DFT-r2SCAN run on PSeYZr (R3m), neutral point defect Vac_P, 28-atom supercell, referenced to the pure elements finished: formation enthalpy = 4.5 eV
BEEF-vdW run on LaAg3Al (I4mm), Ge substituting for Al, 1 in 5 (remark: doubtful: it includes the strain energy of another functional's geometry) finished: ΔE_sub = -0.2 eV
MACE-MPA-0 (machine-learned potential) run on Ag6Mg8Sn (R-3) finished: formation energy from the elements = -0.1 eV per atom
DFT-PBEsol run on BiO5SrV (P-1) finished: electron band mass = 2.27 m_e
DFT-PBEsol run on Co4NiPd(110) surface (Amm2), 4.3-Å-thick slab finished: E_surf = 2.6 J/m^2
HSE06+D3 run on BiSbSe2Te (P21/m) finished: a-axis length = 7.233 Å, b = 4.150 Å, length of lattice vector c = 10.32 Å, theoretical density = 6.790 g/cm^3, ⟨d_NN⟩ = 2.800 Å, conventional-cell β = 103.2 deg
DFT-r2SCAN run on Fe3Pd5 (P4/mmm), (110) surface, 5.7 Å film finished: magnetic moment = 1.4 μB/atom
DFT-r2SCAN run on AgCoCu4 (P4mm), neutral point defect Ag_Co, 54-atom supercell, referenced to the pure elements finished: formation enthalpy = 0.0 eV
SCAN+rVV10 run on SSeSn4Te2 (Pm) finished: formation energy from the elements = -0.3 eV per atom
MS-PBEl run on HfS2Te2Zr (C2/m) (remark: doubtful: it includes the strain energy of another functional's geometry) finished: formation energy from the elements = -1.2 eV per atom
HISS+SOC run on LaPSe (Pnma), (110) surface, 10.3 Å film finished: calculated electronic band gap = 1.3 eV
r2SCAN+rVV10 run on Cl4ORe (I4) finished: maximum atom-resolved spin moment = 0.384 μ_B
DFT-PBEsol run on Ga9SrZn3 (P-1), neutral point defect Vac_Ga (next to 8 Ga, 2 Sr and 2 Zn), periodic cell with 26 atoms finished: density of states N(E) averaged over approximately E_F ± 0.4 eV = 0.361 states/eV per atom
SevenNet-0 (machine-learned potential) run on Ag4O5Te (I4/m) finished: G_VRH = 22.83 GPa, Young's modulus (Voigt–Reuss–Hill average) = 61.06 GPa, elastic tensor component C11 = 73.23 GPa, elastic tensor component C12 = 40.13 GPa, elastic tensor component C13 = 55.72 GPa, elastic tensor component C33 = 164.2 GPa
r2SCAN+D3(BJ)-ATM run on CuF6Rh (P-31c), neutral point defect Vac_Cu, periodic cell with 48 atoms finished: net μ_spin per cell = 13 μ_B, maximum atom-resolved spin moment = 0.955 μ_B
PET-MAD-S 1.6 (machine-learned potential) run on Cd2Hg2STe3(11-20) surface (R3m), 9.0-Å-thick slab finished: E_surf = 0.2 J/m^2
PET-OMat-S (machine-learned potential) run on Co3Al4 (R-3m), (0001) surface, 6.4 Å film finished: E_surf = 1.6 J/m^2
PBEsol+D3(BJ) run on HgMg2S4Zn(11-20) surface (P3m1), 4.0-Å-thick slab finished: electron affinity = 3.4 eV
DFT-r2SCAN run on Ta3W3Mo (Cm), Re substituting for W (site 1 of 3), 1 in 12 finished: density of states N(E) averaged over approximately E_F ± 0.4 eV = 0.579 states/eV per atom
DFT-r2SCAN run on AsBiPd5 (P4/mmm), neutral point defect Bi_As, periodic cell with 28 atoms finished: density of states N(E) averaged over approximately E_F ± 0.4 eV = 0.502 states/eV per atom
DFT (LDA) run on N6STe2Zr6 (P-31m) (remark: doubtful: it includes the strain energy of another functional's geometry) finished: excess enthalpy over a mechanical mixture of P-3m1 Zr2N2Te and P-3m1 Zr2N2S = 41.99 meV per atom
DFT-HSE06 run on andalusite (Al2O5Si), point defect Cr_Si, 1 of 4 replaced finished: a-axis length = 7.806 Å, b = 7.981 Å, length of lattice vector c = 5.592 Å, average of the 4 shortest interatomic distances from the doping site = 1.768 Å, ΔV/V (per-atom volumes) = 1.922 %
MS-PBEl run on L12 PdCu3 (Pm-3m) finished: density of states N(E) averaged over approximately E_F ± 0.4 eV = 0.413 states/eV per atom
PET-MAD-S 1.6+D3(BJ) (machine-learned potential) run on CdHg8MgSe8Te2 (C2) finished: bulk elastic modulus = 47 GPa
DFT (LDA) run on Cd2Mg2S3Te(11-20) surface (P3m1), 6.3-Å-thick slab (remark: doubtful: it includes the strain energy of another functional's geometry) finished: E_surf = 0.5 J/m^2
SCAN+rVV10 run on GaP(001) surface (P42/mnm), 7.7-Å-thick slab finished: valence band maximum below the vacuum level = 5.8 eV; vs experiment: GaP (F-43m): ionisation energy 6.01 eV
DFT-PBEsol run on In2Sn(001) surface (C2/m), 13.0-Å-thick slab finished: ⟨d_NN⟩ = 3.127 Å, separation of the film's two opposite outermost atomic planes = 11.11 Å, shortest interatomic distance d_min = 3.032 Å
DFT-HSE06 run on Zr5TiZn6 (Cmmm), (010) surface, 20.7 Å film finished: calculated electronic band gap = 0.0 eV
DFT-PBEsol run on As2Ta (I4/mmm) finished: density of states N(E) averaged over approximately E_F ± 0.2 eV = 0.438 states/eV per atom, mean Fermi speed = 9.002 10⁵ m/s, G_VRH = 92.03 GPa, Young's modulus (Voigt–Reuss–Hill average) = 231.4 GPa, elastic tensor component C11 = 273.0 GPa, elastic tensor component C12 = 121.2 GPa
SCAN+rVV10 run on AuLaYZn (P4mm) (remark: doubtful: it includes the strain energy of another functional's geometry) finished: formation energy from the elements = -0.7 eV per atom
HISS run on Br5K2Sb (C2) finished: electron band mass = 0.38 m_e
HISS+SOC run on LaIrAl2 (R3m) finished: density of states N(E) averaged over approximately E_F ± 0.2 eV = 0.547 states/eV per atom, mean Fermi speed = 4.453 10⁵ m/s